HSE06 ΔSCF gives the mean line of the regular Si atoms inside the amorphous SiO2 in a stack of atomistic model 2 of SiO<sub>2</sub> on the basal planes of 4H-SiC (remark: one small model of the interface; includes this model's interface dipole) a Si 2p core-electron binding energy (CEBE) from the 4H-SiC VBM, with one-line calibration to experiment of 101.86 eV.